formula  symmetry  case  functional  remark  result
gas-phase ion-pair formation e⁻ + Zn(allyl)Cl → ZnCl⁻ + allyl⁺ + e⁻  -  -  B2GP-PLYP-D3(BJ)//ωB97X-D3(BJ)  not checked against measurements  thermochemical threshold at 0 K 8.35 eV
wurtzite GaN  P63mc  P on N's site next to interstitial H, charge -1, Cs symmetry, local vibrational mode: the 2nd highest of 3  RPBE at r2SCAN's lattice  -  vibrational frequency in the harmonic approximation 1335 1/cm